Computed values

Calculations on Hg2WO4 (C2/c) with r2SCAN yield a calculated E_P at the smallest direct gap of 0.40 eV.
Calculations on HgIn2Te3Se (#19) with r2SCAN+rVV10 yield a calculated E_P at the smallest direct gap of 2.11 eV and a calculated blueshift of the optical absorption onset from the electronic band gap of 0.37 eV.
With r2SCAN, we obtain for Ba4ZrO6 (#167) a calculated E_P at the smallest direct gap of 0.00 eV.
With r2SCAN+rVV10, we obtain for GaAsHI (P3m1) a calculated E_P at the smallest direct gap of 2.15 eV.
Calculations on CaCuO2 (#63) with r2SCAN+U+rVV10 yield a calculated E_P at the smallest direct gap of 0.00 eV and a calculated blueshift of the optical absorption onset from the electronic band gap of 0.10 eV.
Calculations on Ge7As7P24 (#2) (gap: HSE06, wavelength: 589, thickness: 500) with r2SCAN+rVV10 yield a calculated E_P at the smallest direct gap of 0.97 eV.
Calculations on YWB4 (#55) (gap: HSE06, wavelength: 285, thickness: 500) with r2SCAN yield a calculated E_P at the smallest direct gap of 0.30 eV.
Calculations on MgP3Te (#4) with r2SCAN+rVV10 yield a calculated E_P at the smallest direct gap of 1.14 eV.
Calculations on In6Ga4Te25 (#12) with r2SCAN+rVV10 yield a calculated E_P at the smallest direct gap of 0.00 eV.
Calculations on MgTiVO4 (#91) with r2SCAN+U yield a calculated E_P at the smallest direct gap of 0.00 eV, a calculated blueshift of the optical absorption onset from the electronic band gap of 0.04 eV, an optical birefringence at 589 nm of 0.063 and a refractive index at a wavelength of 589 nm of 0.83.
With r2SCAN+D4, we obtain for Ga2Ge2TeSe (#160) a calculated E_P at the smallest direct gap of 2.50 eV.
With r2SCAN+rVV10, we obtain for MgP4Te (#7) (gap: HSE06, wavelength: 589, thickness: 500) a calculated E_P at the smallest direct gap of 1.05 eV.
Calculations on BAsO3 (#33) (gap: HSE06, wavelength: 355, thickness: 500) with r2SCAN yield a calculated E_P at the smallest direct gap of 0.39 eV.
Calculations on Tl4CdNb2O8 (C2) with r2SCAN yield a calculated E_P at the smallest direct gap of 0.20 eV.
With r2SCAN, we obtain for GaAlTe3 (#36) (gap: HSE06, wavelength: 589, thickness: 500) a calculated E_P at the smallest direct gap of 0.07 eV.
With r2SCAN+U, we obtain for ilmenite-type CuVO3 (R-3) (gap: G0W0, wavelength: 589, thickness: 30) a calculated E_P at the smallest direct gap of 0.06 eV.
With r2SCAN+U, we obtain for BaCuO2 (#63) a calculated E_P at the smallest direct gap of 0.00 eV, a calculated blueshift of the optical absorption onset from the electronic band gap of 0.25 eV, an optical birefringence at 589 nm of 1.221 and a refractive index at a wavelength of 589 nm of 2.80.
Calculations on LiMg3HgAuAl2O8 (#10) with r2SCAN yield a calculated E_P at the smallest direct gap of 0.81 eV.
With r2SCAN, we obtain for K3MgTiBr9 (#173) a calculated E_P at the smallest direct gap of 0.01 eV.
With r2SCAN+rVV10, we obtain for Zn9Ga4Te11 (#6) a calculated E_P at the smallest direct gap of 0.46 eV.
With r2SCAN, we obtain for LaTcO5 (#9) a calculated E_P at the smallest direct gap of 0.00 eV.
With r2SCAN+rVV10, we obtain for GaAlTe5 (#82) a calculated E_P at the smallest direct gap of 1.25 eV.
With r2SCAN+rVV10, we obtain for LiCu4B9C12N9I5 (#1) (gap: HSE06, wavelength: 589, thickness: 500) a calculated E_P at the smallest direct gap of 3.10 eV.
Calculations on GaN3 (#140) with r2SCAN yield a calculated E_P at the smallest direct gap of 1.74 eV.